First-principles data

Calculations on SrGeTeO6 (space group P312) (temperature: 300) with HSE yield a lattice thermal conductivity along c at 300 K by the Boltzmann equation in HSE06 of 5.49 W/(m K).